h-BN (P63/mmc), Mg on B's site next to interstitial H, at the measured lattice, charge +1, spin 1/2, about C1 symmetry by PBEsol on HSE06 geometries -> net spin on all the B atoms 0.05 electrons, net spin on all the H atoms 0.01 electrons, net spin on all the Mg atoms 0.00 electrons, net spin on all the N atoms 0.94 electrons
quartz (silicon dioxide) (#154), B$_\text{Si}$–Na$_\text{i}$, charge -1, spin 1/2, about C1 symmetry by HSE (remark: this charge is never the stable one) -> net spin on all the B atoms 0.00 electrons, net spin on all the Na atoms 0.00 electrons, net spin on all the O atoms 0.46 electrons, net spin on all the Si atoms 0.54 electrons